Computed values

Calculations on a (116)-oriented surface of ThMn2Si2 in #139 with r²SCAN yield a work function φ of 3.8 eV. With r2SCAN+rVV10, we obtain for BiMoO4 in Cmcm a K_0 of 139 GPa. Calculations on the (10-12) surface of Cr2GaC MAX phase in P63/mmc with GGA-PBEsol yield an E_surf of 2.3 J m⁻². Calculations on a (10-10)-oriented surface of wurtzite gallium monophosphide in #186 with the study of adsorption in HSE06+D4 (starting from r2SCAN's structures) yield an energy change on hydrogen adsorption using the HSE06 hybrid functional with Grimme's D4 dispersion of 0.29 eV. With r²SCAN, we obtain for a (011)-oriented surface of Ag3P2O7 in #74 an E_surf of 0.5 J m⁻². With r²SCAN, we obtain for Mg2Zr in #12 a ΔE for the lowest-energy site swap of two unlike atoms of 0.82 eV. With HSE, we obtain for Ba2CaC6O6N6 in #148 a theoretical minimum direct energy gap of 6.06 eV and a theoretical electronic band gap E_g with SOC included of 6.03 eV. Calculations on BT4 in #59 with r²SCAN yield a static dielectric constant ε_0 of 46. As measured, it has a static permittivity of 40 (ceramic, 298 K). Calculations on a (010)-oriented surface of V2Mn3Ga in #65 with RPBE (remark: relaxed again to a volume 8% smaller than its try's) yield a RPBE ΔE_ads(*H) of -0.76 eV, an E_ads of OH (RPBE) of -1.43 eV and a H adsorption energy minus OH adsorption energy (RPBE) of 0.66 eV. Calculations on Cu2AlBSe4 in #82 with r²SCAN yield a ΔE for the lowest-energy site swap of two unlike atoms of 0.32 eV. With r²SCAN, we obtain for ScGa11Si36C36N12 in #8 a volume per atom of 11 Å3/atom. Calculations on Au6InAl2 in #139 with r2SCAN+rVV10 yield a total magnetic moment per atom of 0.0 μ_B/atom. Calculations on Ni on Al's site in ScAl3N4 in Cm with the study of a defect in DD-RSH-CAM (with r2SCAN's lattice and size correction) yield a DD-RSH-CAM donor ionization energy of 4.81 eV, a defect acceptor ionization energy E_A − E_V from DD-RSH-CAM of 1.90 eV and a depth of the deepest CTL from the closest band edge (DD-RSH-CAM functional) of 1.90 eV. Calculations on HgSb2O6 in #162 with an optimally tuned hybrid (PBE-based) yield an optimally tuned α_SR of 24.0 % and a mean-square spread of the Wannier orbital chosen for optimal tuning of 0.88 Å². Calculations on CuSiAsTe in R3m with RPBE (remark: on (11−20)) yield a double-layer capacitance (RPBE) of 15.2 μF/cm² and a RPBE potential of zero charge U_PZC of -0.07 V. With r²SCAN, we obtain for a (10-12)-oriented surface of Sr3MnN3 in #176 a work function φ of 2.3 eV. With a calculation of effective masses (r2SCAN on HSE06's structure, without spin-orbit coupling), we obtain for dolomite-type CaSn(BO3)2 a ⟨m_h*⟩ of 3.32 mₑ, a lowest hole effective mass in any crystal direction of 2.50 mₑ, a largest principal effective mass of holes of 9.56 mₑ, a density of states effective mass of holes m_dh of 9.80 mₑ, a splitting between the top two valence bands at the VBM of 0.32 eV and a smallest separation ΔE_min to the next band for near-edge hole states of 0.03 eV. Calculations on a (100)-oriented surface of eta-carbide-type Ti4Ni2O with the study of adsorption in BEEF-vdW (on RPBE's structures) yield a BEEF-vdW error estimate for E_ads(H) of 0.07 eV, a BEEF-vdW error estimate for E_ads(Cl) of 0.23 eV and a BEEF-vdW ensemble uncertainty in the adsorption energy difference between H and Cl of 0.22 eV. Calculations on LiHgAsO4 in #62 with r²SCAN yield an electron density-of-states effective mass of 0.33 mₑ, a density of states effective mass of holes m_dh of 3.34 mₑ, a smallest vertical gap to the next band up among states near the conduction band edge of 1.45 eV, a m*_e along the lightest axis of 0.31 mₑ, a maximum directional electron effective mass of 0.41 mₑ and a magnitude of the exchange splitting of the conduction band edge of 0.00 eV. With r²SCAN, we obtain for PbMg7Zn56O64 in #8 a volume per atom of 12 Å3/atom. With r²SCAN, we obtain for Ti6PdGaN2 in Amm2 a K_0 of 175 GPa. With r²SCAN, we obtain for ZrCo4Ga3 in #166 a volume per atom of 13 Å3/atom. Calculations on a (001)-oriented surface of MnMo17N36 in #8 with r²SCAN (remark: may be polar) yield an E_surf of 1.9 J m⁻². Calculations on the (11-26) surface of Fe6Ga in R-3m with r²SCAN yield an E_surf of 2.4 J m⁻². With r²SCAN, we obtain for the (311) surface of Os2NbGa in Fm-3m an E_surf of 3.0 J m⁻². Calculations on Ba4PdO6 in #167 with r²SCAN yield a total magnetic moment per atom of 0.0 μ_B/atom. With r2SCAN+D4, we obtain for PrO(NO3) in #39 a G of 29 GPa and a Young modulus of 72 GPa. Calculations on Sr2CaO3 in Fddd with r²SCAN yield an elongation ratio of the Wulff shape of 1, a flatness of the equilibrium crystal habit of 1.005, a percentage of total facet area from the dominant form in the equilibrium morphology of 67 %, a mean specific surface energy of the Wulff polyhedron of 0.64 J m⁻², a nanoparticle formation energy (size 5 nm) of -2.944 eV atom⁻¹ and a sphericity of the Wulff shape of 0.81. With PET-MAD, by classical dynamics, we obtain for Ti2Pd9Bi in P4/mmm (temperature: 1200) an average linear CTE (300–1200 K, MD with a universal MLIP) of 17.0 ×10⁻⁶ K⁻¹. Calculations on Tl6WO12 in R-3 with r²SCAN yield a formation enthalpy of -1.1 eV atom⁻¹. With r²SCAN, we obtain for Pd3Si in Pnma a G of 48 GPa and a Young modulus of 132 GPa. With band alignment in G0W0 (on r2SCAN's bands), we obtain for a (110)-oriented surface of Rb2CdSiSe4 in #121 (remark: about 2.4 eV less on a face of like energy) a conduction-band margin for H₂ generation at pH 7 from one-shot GW of 3.50 eV.